Computed values

rock salt GaN with Zn on 16.7% of the cation sites and Ge on 16.7% of the cation sites, stress-free, one quasi-random Ga32Zn8Ge8N48 cell
functional: r2SCAN+rVV10
effective coordination number (ECN) of N: 5.8
mean interatomic distance from N to its bonded neighbors: 2.100 Å

Mg/Ge co-doped rocksalt AlN with 25% Mg and 25% Ge on the cation sites, relaxed lattice parameters and positions (zero stress), one Al$_{24}$Mg$_{12}$Ge$_{12}$N$_{48}$ SQS, no configurational averaging
functional: r2SCAN+rVV10
effective coordination number (ECN) of N: 5.8
mean interatomic distance from N to its bonded neighbors: 2.054 Å